First-principles data

PET-OMat-S (machine-learned potential) predicts that a Se-for-S substitution (Se_S) (site 2 of 3) in InGaS3 [P6_1] (site fraction 1/18) has a substitutional energy of 0.14 eV.
PET-OMat-S (machine-learned potential) gives a Mn-for-Cu substitution (Mn_Cu) in Cu2CdGeS3Te [Cm] (site fraction 1/8) a substitutional energy of 0.11 eV.